Task: estimate the EAM (force field) result for a (001) slab of orthorhombic Au-Cu compound Au$_6$Cu$_5$ (space group #71) (17.8 Å film).
Answer: specific surface energy 1.34 J/m^2

Q: What does HSE06 give for a (010) slab of orthorhombic Sr-Mg-In compound SrMg$_5$In$_6$ (space group #65) (21.2 Å film)?
A: The calculated band gap E$_g$ is 0.00 eV.